Computed values

Task: estimate the r²SCAN+rVV10 result for hexagonal AsBeRb (P6₃/mmc).
Answer: net moment 0.00 μB/atom

Q: What does HSE06+D3 give for orthorhombic phosphoryl dibromide fluoride (Pnma)?
A: The net moment is 0.00 μB/atom.

Q: What does r²SCAN+rVV10 give for Bi2In2Se5 (P-3m1)?
A: The net moment is 0.00 μB/atom.

Task: estimate the r2SCAN meta-GGA result for tetragonal CoFe₃ (P4/mmm).
Answer: net moment 2.47 μB/atom
Experimentally, CoFe3 (phase not stated) has a saturation moment per atom of 2.5 μB (approximate peak value of Fe-Co alloys near this composition).

Q: What does r2SCAN meta-GGA give for CaGeMgO₄ olivine?
A: The net moment is 0.00 μB/atom.

Q: What does HSE06 hybrid DFT give for zircon-type cerium(IV) orthosilicate?
A: The net moment is 0.00 μB/atom.

Task: estimate the r²SCAN+rVV10 result for monoclinic La₃N₂Sb (P2₁/m).
Answer: net moment 0.00 μB/atom

Task: estimate the r2SCAN meta-GGA result for rhombohedral Al₂As₂O₇Sr (R3̄).
Answer: net moment 0.00 μB/atom

Task: estimate the r2SCAN meta-GGA result for perovskite neodymium scandium oxide (remark: 4f moments left out).
Answer: net moment 0.00 μB/atom

Q: What does r2SCAN meta-GGA give for cubic Cu₃Ni₄O₁₂Sc (Im3̄)?
A: The net moment is 0.20 μB/atom.

Task: estimate the r²SCAN+rVV10 result for tetragonal Ga₄Sb₂SeSn (I4̄).
Answer: net moment 0.00 μB/atom

Q: What does r2SCAN meta-GGA give for monoclinic Fe₆Ga (C2/m)?
A: The net moment is 2.19 μB/atom.